Simulation summary

| Compound | Space group | Case | Theory | Remark | Maximum zone-center phonon frequency (no LO-TO splitting) [cm-1] |
|---|---|---|---|---|---|
| Sr4SnPbO8 | C2/m | on the lattice of Sr4TiSnO8 | r2SCAN | without LO-TO splitting | 866 |
| Al<sub>4</sub>Ga | I4/m | constrained to the Al<sub>4</sub>Si lattice | MACE-MPA-0 (machine-learned potential) | without LO-TO splitting | 270 |